Formula, Space group, System, Theory, net magnetic moment μ [μB/atom]
NaFeW2O8, P2/c, -, PBE+U, 0.00
MnZn, Pm-3m, -, PBEsol, 1.39
Fe2Ni5, C2/m, +4.5% biaxial strain in the (001) plane, PBEsol, 1.20
Cr2SbTe, P-6m2, +2.4% biaxial strain in the (0001) plane, r2SCAN, 1.76
MoTi2Cr2N5, R3m, on the lattice of ZrTi2Cr2N5, PBE, 0.47
MnNiBAs, Pm, at 6 GPa, RPBE, 0.25
GdY2N3, P-3m1, -, MS2, 1.17
Fe2Pt3Ni, P2/m, +3% shear strain between [001] and [010], PBE, 1.29
Na2Ti7Cr2O19, C2/m, -, PBE+U, 0.13
beta-Mn2V2O7, C2/m, -1.5% uniaxial strain along [100], PBE, 0.91
MoZrTiS6, -, sheet, PBE, 0.18
Cs6NiCdO2, P-6m2, -1.5% biaxial strain in the (10-10) plane, r2SCAN, 0.00